Calculated properties

When rhombohedral FeBO3(10-11) with a cubic Xe(100) overlayer is calculated with r²SCAN+rVV10, the work of separation per unit area is 0.19 J/m^2, the shortest nearest-neighbor distance across the interface is 3.14 angstrom and the interface dipole (ID) is -0.40 eV.
We ran r²SCAN+rVV10 on the NiAl(110)/YOF(0001) interface (remark: this method failed a lab check: a work of adhesion's change between two substrates) and found that its interface separation energy is 0.42 J/m^2, its work of adhesion W_ad (at most 2γ_metal) is 0.42 J/m^2 and its contact angle θ is 142 degrees.
When W(111) [Pm-3n] with a cubic Co2MnSi(111) overlayer is calculated with r²SCAN+rVV10, the work of separation per unit area is 6.32 J/m^2, the shortest nearest-neighbor distance across the interface is 2.42 angstrom and the work function difference (Co2MnSi minus W) is -0.15 eV.
We ran r²SCAN+rVV10 on Fm-3m PbS(100) on P42/mnm MgSb2O6(100) and found that its work of separation per unit area is 0.50 J/m^2, its shortest nearest-neighbor distance across the interface is 2.46 angstrom and its interface dipole (ID) is -1.42 eV.
We ran r²SCAN with HSE06 band edges on Ni2Si on 4H-SiC(000-1) (remark: this method failed its lab check) and found that its electron barrier height is 1.18 eV and its hole barrier height is 1.95 eV. Measurements on Ni2Si on SiC (4H) find a Schottky barrier for electrons of 1.358 eV (ideality factor 2.72) and a Schottky barrier for holes of 0.75 eV (1e+20 carriers per cm³, annealed ohmic contact, Al-implanted p-type (Al concentration given), thermionic field emission fit, contact resistivity vs temperature).
When Ca5Sb3 on β-Ga2O3(-201) is calculated with r²SCAN, the specific interfacial energy is -1.37 J/m^2.
We ran r²SCAN+rVV10 with HSE06 band edges on the Sb(0001)/anatase-structured TiO2(101) interface and found that its electron barrier height is 0.38 eV.
When NbGa3 on O-terminated diamond(001) is calculated with r²SCAN, the specific interfacial energy is -2.11 J/m^2.
We ran r²SCAN on N in place of Si at the interface of C49-TiSi2(131) on Si(111) (1.3×10¹⁴ per cm²) (remark: another sort of site lies lower; a nearly equal site gives another shift; the reference site may not be converged; an idealized interface; this method failed its lab check) and found that its ΔE_seg (bulk Si → interface) is -1.66 eV, its dopant segregation energy, C49-TiSi2 bulk to interface is -1.48 eV and its E_bulk(impurity in C49-TiSi2) − E_bulk(impurity in Si) is -0.18 eV.
When rhombohedral LiRhO2(0001)/cubic AlP(110) is calculated with r²SCAN+rVV10 with HSE06 band edges, the valence band offset of LiRhO2 with respect to AlP is -0.92 eV and the conduction band offset of LiRhO2 with respect to AlP is 0.20 eV.
We ran r²SCAN on NiSi on Cd2SeTe(001) and found that its specific interfacial energy is 1.40 J/m^2.
When the ZnS0.5625Se0.4375–ZnS heterointerface, pseudomorphic on Zn0.875Cd0.125S(001) is calculated with HSE06+SOC, the conduction band offset of ZnS with respect to ZnS0.5625Se0.4375 is 0.090 eV, the valence band offset of ZnS0.5625Se0.4375 with respect to ZnS is 0.388 eV, the calculated E_g(ZnS0.5625Se0.4375) is 2.817 eV and the calculated E_g(ZnS) is 3.295 eV.
When the Sn(100)/baddeleyite-structured HfO2(001) interface is calculated with r²SCAN+rVV10 with HSE06 band edges, the electron barrier height is 1.59 eV.
We ran r²SCAN+rVV10 on monoclinic LaTaO4(100) with a cubic K2O(110) overlayer and found that its work of separation per unit area is 1.34 J/m^2, its shortest nearest-neighbor distance across the interface is 2.12 angstrom and its interface dipole (ID) is -1.27 eV.
When the amorphous ZrO2–InTa interface is calculated with r²SCAN (remark: a learned potential made the glass; this method failed a lab check: effective work function on HfO₂), the effective gate work function φ_m,eff is 4.008 eV.
When Pd on CdS(0001) is calculated with r²SCAN, the specific interfacial energy is 0.61 J/m^2.